According to mTASK, Ag5Ca4Sr [P4/mmm] (-1% biaxial strain in the (001) plane) has a near-Fermi-level density of states (DOS, window half-width ≈ 0.2 eV) of 0.620 states/eV per atom. According to HSEsol, RhTi [P4/mmm] (+2% biaxial strain in the (001) plane) has a near-Fermi-level density of states (DOS, window half-width ≈ 0.2 eV) of 0.790 states/eV per atom and a Fermi-surface average of v_F of 5.498 10⁵ m/s. At the DFT (PBEsol) level, a two-dimensional (2D) nanosheet of zinc indium selenide (on the lattice of ZnIn2S4) shows a near-Fermi-level density of states (DOS, window half-width ≈ 0.2 eV) of 0.194 states/eV per atom. According to r2SCAN meta-GGA, Ru5Ni3 [Cmmm] (on the lattice of Co5Ni3) has a near-Fermi-level density of states (DOS, window half-width ≈ 0.2 eV) of 0.984 states/eV per atom. At the DFT-LDA level, Zn4AuBa5 [P4/mmm] shows a near-Fermi-level density of states (DOS, window half-width ≈ 0.2 eV) of 0.819 states/eV per atom. According to r2SCAN meta-GGA, NiLaO3 [R-3c] has a near-Fermi-level density of states (DOS, window half-width ≈ 0.2 eV) of 0.301 states/eV per atom. According to r²SCAN+SOC, WC-type molybdenum mononitride [P-6m2] has a near-Fermi-level density of states (DOS, window half-width ≈ 0.2 eV) of 0.538 states/eV per atom. According to DFT-LDA, Nb2V3Mo [R-3m] (remark: doubtful: the average over energy may be far from the value at the Fermi level itself, and can even change the other way) has a near-Fermi-level density of states (DOS, window half-width ≈ 0.2 eV) of 0.875 states/eV per atom. At the DFT-LDA level, VPbZnMgO6 [R3] shows a near-Fermi-level density of states (DOS, window half-width ≈ 0.2 eV) of 0.376 states/eV per atom. According to r2SCAN meta-GGA, AuPtBa4 [C2/m] has a near-Fermi-level density of states (DOS, window half-width ≈ 0.2 eV) of 0.701 states/eV per atom. At the HSE06 hybrid DFT level, PuGe [Pnma] (+1.5% biaxial strain in the (100) plane) shows a near-Fermi-level density of states (DOS, window half-width ≈ 0.2 eV) of 0.313 states/eV per atom, a spin polarization near E_F of 9.76 % and a maximum site-projected spin moment of 5.016 μB. At the DFT (PBEsol) level, Pt2RhMo5 [P3m1] shows a near-Fermi-level density of states (DOS, window half-width ≈ 0.2 eV) of 0.947 states/eV per atom. According to PBEsol+SOC, Pu4SeS3 [Pm-3m] (+2.4% biaxial strain in the (001) plane) has a near-Fermi-level density of states (DOS, window half-width ≈ 0.2 eV) of 3.071 states/eV per atom, a maximum site-projected spin moment of 4.846 μB and a largest absolute orbital contribution to an atom's magnetic moment of 2.278 μB. At the r2SCAN meta-GGA level, Ni2HfSi2 [I4/mmm] (+0.5% uniaxial strain along [110]) shows a near-Fermi-level density of states (DOS, window half-width ≈ 0.2 eV) of 0.482 states/eV per atom, a strain-induced change in total energy of 0.161 meV atom⁻¹ and a uniaxial stress (+ tensile, − compressive) of 0.988 GPa. At the r²SCAN-L level, Zn2Ag5Cd [I4/mmm] (remark: doubtful: the k-mesh, or the interpolation on it, may be too coarse) shows a near-Fermi-level density of states (DOS, window half-width ≈ 0.2 eV) of 0.296 states/eV per atom. According to WC, Sn3Rh7 [C2/m] (+1.5% uniaxial strain along [010]) has a near-Fermi-level density of states (DOS, window half-width ≈ 0.2 eV) of 0.713 states/eV per atom.